Simulation summary

Task: estimate the r2SCAN + a Boltzmann size-effect model result for Al$_{2}$Mg (#141) (grain-boundary-free, perfectly rough surfaces (p = 0), orientationally averaged) (remark: not checked against measurements; its bulk resistivity comes from a calculation that missed its lab check).
Answer: resistivity of a 5 nm wide square wire at 295 K 20.8 μΩ-cm, resistivity of a 10 nm wide square wire at 295 K 13.2 μΩ-cm, resistivity of a 20 nm wide square wire at 295 K 9.35 μΩ-cm and resistivity of a 50 nm wide square wire at 295 K 7.06 μΩ-cm